Simulation summary

YHI$_{2}$ (R3m)
functional: PET-OMat-S+D3(BJ) (machine-learned potential)
atomic volume: 25.7 Å³/atom

Ga$_{2}$ZrHf (I4$_{1}$md), (110) surface plane, slab thickness = 8.1 Å
functional: TM
remark: doubtful: it includes the strain energy of another functional's geometry
surface energy σ: 2.06 J/m^2